* rock-salt ytterbium monoselenide (space group Fm-3m, cubic), +2% biaxial strain in the (001) plane: PBEsol (remark: doubtful) average nearest-neighbor distance 2.886 Å, shortest center-to-vertex distance in the Yb coordination polyhedron 2.886 Å, distance from ytterbium to the furthest atom in its first coordination sphere 2.955 Å
* orthorhombic Hf1 Se8 Ti2 Zr1 (space group C222, orthorhombic), -2.25% biaxial strain in the (010) plane: PBEsol volume 22.5 Å³ per atom
* tetragonal Co1 Fe1 Mn2 Ni12 (space group I4/mmm, tetragonal): PBE total magnetic moment per atom 1.19 μ_B/atom
* Sr2RuSnO6 (space group I4/m), +0.8% biaxial strain in the (001) plane: PBEsol average DOS within approximately ±0.2 eV of the Fermi level 0.475 states/eV per atom, spin polarisation of the electronic states near the Fermi level -99.52 %, highest spin magnetic moment among all atomic sites 1.380 Bohr magnetons, E(ε) − E(0) 1.097 meV atom⁻¹, direction-averaged in-plane stress σip (positive for tension) 2.137 GPa
* rhombohedral ordered SnSe1.5S0.5 (space group R-3m, rhombohedral): MACE-MPA-0 (machine-learned potential) second-order elastic constant C44 17.50 GPa, νH 0.257, isotropic aggregate VP 3.431 km s⁻¹, aggregate shear-wave velocity VS 1.963 km s⁻¹, Debye temperature ΘD from the average sound velocity 216.6 K
* monoclinic In1 N6 Sc2 Y3 (space group Cm, monoclinic): PET-OMat-S (machine-learned potential) (remark: without LO-TO splitting) highest-frequency Γ mode without LO–TO splitting 587 cm-1
* monoclinic ordered W0.5Mo0.5O3 (space group Pm, monoclinic), +2% biaxial strain in the (001) plane, other dimensions held: LDA (remark: doubtful) effective mass of electrons 0.94 m_e
* tetragonal Ge2 Hf1 O6 Zr1 (space group P4/mmm, tetragonal): HSE06@PBE calculated bandgap 2.75 eV